DFT results

We ran HSE06 on a defect pair of titanium on the magnesium site and a magnesium-site vacancy (Ti_Mg–V_Mg) in rock salt MgO (charge +2, spin 1, about C2v symmetry, nucleus: Mg with 6 O at 2.06 to 2.13 Å, 2.13 Å from the atom with the most spin) (remark: HSE06, which gave the structure, may spread the hole too far) and found that its magnesium-25 quadrupole coupling constant eQV_zz/h is -2.60 MHz, its quadrupolar asymmetry parameter ηQ is 0.46, its net spin within the atom's Voronoi cell is -0.009 electrons, its site-projected net spin of s character (PAW sphere) is -0.002 electrons, its p-orbital spin population in the atom's PAW sphere is -0.002 electrons and its d-orbital spin population in the atom's PAW sphere is -0.001 electrons.